1. a-InGaZnO<sub>4</sub>, In atom (neighbours O at 2.10, 2.13, 2.15, 2.23, 2.26 and 2.40 Å; nearest metal Zn at 3.07 Å; 4.02 Å from the defect) at an O vacancy holding one H (charge 0; as H on metal; the missing O was bonded to 1 In, 1 Ga and 1 Zn; nearest metals Ga at 1.6 Å, In at 1.8 Å, Ga at 2.6 Å, Ga at 3.5 Å and Ga at 3.6 Å): HSE06 on r2SCAN geometries (remark: a learned potential made the glass; the structure isn't a minimum in HSE06; this form is never the stable one in HSE06) site-projected s spin magnetisation (PAW sphere) 0.002 electrons, p-projected spin density integrated over the atomic PAW sphere 0.001 electrons, d spin density integrated over the atom's PAW sphere 0.001 electrons